Simulation summary

YAuAgIn intermetallic (space group F-43m, No. 216) by WC -> formation energy from the elements -0.6 eV per atom
Mg2Cd3Se3Te2 (space group R3m, No. 160), -3.6% uniaxial strain along [0001], other dimensions held by B1WC -> computed smallest direct gap 1.316 eV
IrRh intermetallic (space group P-6m2, No. 187) by hybrid DFT (HSE06) -> computed bandgap energy 0.0 eV
Sc2Si3Ge (space group R-3m, No. 166) by DFT (PBEsol) -> formation energy from the elements -0.4 eV per atom
Ag2HgGeS3Te (space group Cm, No. 8) by SevenNet-0 (machine-learned potential) (remark: without LO-TO splitting) -> maximum zone-center phonon frequency (no LO-TO splitting) 319 cm⁻¹
antiperovskite Ca3SnO (space group Pm-3m, No. 221) by CHGNet 0.3.0 (machine-learned potential) -> lowest zone-centre optic mode frequency (negative when imaginary) -184.8 cm⁻¹
Mn2InGa2 (space group Cmmm) by WC (remark: not the ground state) -> magnetic moment 1.1 Bohr magnetons per atom
AlGa3N2AsSb (space group Pmm2) by PET-MAD-S 1.6 (machine-learned potential) -> θD^el 339.4 K
WSTe (space group C2/m, No. 12) by DFT (r2SCAN) (remark: doubtful: it includes the strain energy of another functional's geometry) -> formation energy from the elements -0.2 eV per atom
chromium cadmium gallium fluoride (CrCdGaF6) (space group P312, No. 149) by DFT-LDA (remark: doubtful: it relaxed to a cell whose proportions differ from the given one's by over 8%) -> atomic volume 14 Å³ per atom
aluminum indium niobium oxide (AlInNb2O8) (space group Cm, No. 8) by PET-OMAD-S (machine-learned potential) -> polycrystalline transverse sound velocity 3.286 km/s, θD^el 467.3 K
MoSiC2 (space group P63mc, No. 186) by DFT (PBEsol) -> density of states within about 0.2 eV of the Fermi energy 0.350 states/eV per atom, Voigt–Reuss–Hill shear modulus 103.0 GPa, Young's modulus (Voigt–Reuss–Hill average) 268.0 GPa, elastic stiffness constant C11 379.6 GPa, elastic stiffness constant C12 153.7 GPa, elastic stiffness constant C13 124.6 GPa